DFT results

| crystal | symmetry | theory | remark | Hf3Se4Te2–Sn3Se4Te2 mixing energy (C2/m endmembers as reference) [meV/atom] |
|---|---|---|---|---|
| HfSn2Se4Te2 | No. 12 | HSE06+D3(BJ) | doubtful: it includes the strain energy of another functional's geometry | -0.281 |